Nb$_{4}$S$_{3}$Se$_{5}$ (P3m1) by SCAN+rVV10 → V/N 21 Å³ per atom
Sr2MnTeO6 (Fm-3m) by BEEF-vdW (remark: not the ground state) → total magnetic moment per atom 0.5 Bohr magnetons per atom
CsRbKP (F-43m) by PBEsol+D3 → hole effective mass m$_{h}$* harmonically averaged over directions 0.824 m_0
RuSi2 (P4/mmm) by SevenNet-l3i5 (machine-learned potential) → V/N 15 Å³ per atom
Hf$_{2}$TeSe (Imma) by r2SCAN+D3(BJ) → V/N 23 Å³ per atom
Rh$_{4}$S$_{3}$OCl$_{4}$ (P3m1) by r2SCAN+rVV10 → hole effective mass m$_{h}$* harmonically averaged over directions 1.965 m_0, G$_{H}$ 21.88 GPa, Young's modulus E in the Hill approximation 55.70 GPa, elastic constant C$_{11}$ 145.5 GPa, elastic constant C$_{12}$ 40.59 GPa
PbFCl-type LaSeF (P4/nmm) by PBEsol (remark: without LO-TO splitting) → maximum zone-center phonon frequency (no LO-TO splitting) 290 1/cm
AgScGeO₄ (I4̄), using the AgAlGeO₄ cell parameters by PBEsol → lowest zone-centre optic mode frequency (negative when imaginary) 45.12 1/cm, one-third of the trace of the high-frequency dielectric tensor 3.838, zero-frequency electronic refractive index (directional average) 1.959, optical birefringence (extraordinary minus ordinary) -0.054
BaCdPt$_{2}$Al (I$\bar{4}$m2) by HSE06 (remark: without LO-TO splitting) → maximum zone-center phonon frequency (no LO-TO splitting) 214 1/cm
Ca$_{2}$LaTaO$_{6}$ (R$\bar{3}$) by LDA (VWN) → calculated band-gap energy 3.7 eV
Y$_{6}$Si$_{3}$Te$_{2}$S (C2/m) by optB88-vdW (remark: doubtful: it includes the strain energy of another functional's geometry) → mixing energy relative to Y$_{2}$SiTe and Y$_{2}$SiS in the P4/mmm structure 4.410 meV/atom
MgZnO$_{2}$ (R3m), 2.5 GPa by PBEsol → V/N 12 Å³ per atom
Ba2AlNbO6 (Fm-3m) by optPBE-vdW → ΔH$_{f}$ -3.2 eV per atom
GeSnO$_{3}$ (R$\bar{3}$), at the lattice parameters of CdSnO$_{3}$ by r²SCAN → mean NN distance 2.028 Å, Ge-site bond length averaged over the 6 nearest neighbours 2.437 Å
Sc$_{3}$Ni$_{2}$Zn (P4/mmm), -2.4% (100) biaxial strain by HSE06 → lowest zone-centre optic mode frequency (negative when imaginary) 86.55 1/cm
Mg$_{2}$HgS$_{3}$ (Cc) by LAK (remark: doubtful: it includes the strain energy of another functional's geometry) → ΔH$_{f}$ -1.1 eV per atom
Hf$_{2}$Mo (Cmcm), uniaxial strain ε = -1% along [010] by HSE12 → calculated band-gap energy 0.0 eV
rutile SnO2 (P42/mnm) by PBEsol → energy difference ΔE with respect to the Pnma phase -132.6 meV/atom
Y$_{2}$Cu$_{3}$Zn (R$\bar{3}$m) by r²SCAN → V/N 17 Å³ per atom
Cd$_{6}$S$_{2}$SeTe$_{3}$ (P3m1) by r²SCAN → V/N 31 Å³ per atom
TaMo5 (P2/m), -2% uniaxial strain along [100] by r²SCAN → cell parameter a 4.393 Å, b-axis lattice constant 4.531 Å, cell parameter along the c axis 5.263 Å, ρ$_{calc}$ 11.53 g/cm³, mean NN distance 2.703 Å, min. Ta–1NN distance 2.728 Å
MgHg$_{4}$S$_{4}$Se (R3m) by PET-OMAD-S (machine-learned potential) → G$_{H}$ 12.97 GPa, Young's modulus E in the Hill approximation 36.09 GPa, elastic constant C$_{11}$ 75.49 GPa, elastic constant C$_{12}$ 51.51 GPa, elastic constant C$_{13}$ 40.97 GPa, elastic constant C$_{33}$ 81.86 GPa
MgPd$_{2}$Ag (P4/mmm) by LDA → N(E) within ~0.2 eV of E$_{F}$ 0.220 states/eV per atom, mean carrier speed at the Fermi energy 8.480 10⁵ m/s
V$_{6}$B$_{3}$C (Amm2) by r²SCAN (remark: without LO-TO splitting) → maximum zone-center phonon frequency (no LO-TO splitting) 772 1/cm
Y$_{2}$In$_{2}$AlN$_{5}$ (R$\bar{3}$m) by PBEsol → lowest zone-centre optic mode frequency (negative when imaginary) 76.57 1/cm, one-third of the trace of the high-frequency dielectric tensor 8.927, zero-frequency electronic refractive index (directional average) 2.988, optical birefringence (extraordinary minus ordinary) -0.057
ZrNbMoIr (F$\bar{4}$3m) by LDA → ΔH$_{f}$ -0.4 eV per atom
MgHgTe$_{2}$ (P3m1) by PET-OMAD-S (machine-learned potential) → V/N 34 Å³ per atom
Cs$_{2}$Li$_{2}$SnO$_{4}$ (C2/m) by HSE06 → calculated band-gap energy 4.3 eV
HfTi$_{3}$Se$_{8}$ (P1) by r²SCAN → ρ$_{calc}$ 6.100 g/cm³, mean NN distance 2.548 Å, cell parameter a 6.273 Å, b-axis lattice constant 6.422 Å, cell parameter along the c axis 6.529 Å, mean Hf–neighbor distance (7 nearest neighbors) 2.707 Å
Mg$_{6}$InAl (Amm2) by r²SCAN → total EPC strength λ 0.414, mean free path of electrons at 300 K 12.79 nm
CuSi (Immm), 2.5 GPa by r²SCAN → cell parameter a 2.497 Å, b-axis lattice constant 3.610 Å, cell parameter along the c axis 12.03 Å, ρ$_{calc}$ 5.613 g/cm³, mean NN distance 2.399 Å, min. Cu–1NN distance 2.413 Å
LiTaIrGa (F$\bar{4}$3m) by LDA → ΔH$_{f}$ -0.6 eV per atom